[rev-vdW-DF2//r²SCAN+rVV10] previously adsorbate-free (110) face of rutile-structure GeO2 loaded with 3.7 HCl per square nanometer, surface unit cell of 1.07 nm² (remark: sensitive to the slab's thickness): change in the vacuum level from the unmodified surface, with potentials aligned deep in the slab = -0.26 eV
[HSE06//r²SCAN+rVV10] bixbyite Y2O3(111) − 0.5 O/nm² + 0.5 S/nm² (exchange on the bare surface), surface unit cell of 1.94 nm²: change in the vacuum level from the unmodified surface, with potentials aligned deep in the slab = 0.35 eV
[RPBE//r²SCAN+rVV10] a-Si3N4 with mixed NH2/NH termination (restructured, 3.4 NH2 groups/nm² exchanged for F), surface unit cell of 1.16 nm² (remark: a rebuilt layer, which a real surface needn't reach; one patch of a glass that a learned potential made; the starting surface has a lower form): change in the vacuum level from the unmodified surface, with potentials aligned deep in the slab = 1.03 eV
[RPBE//r²SCAN+rVV10] MoS2 monolayer with an H adatom density of 2.9 nm⁻², surface unit cell of 1.40 nm² (remark: a rebuilt layer, which a real surface needn't reach): change in the vacuum level from the unmodified surface, with potentials aligned deep in the slab = -0.39 eV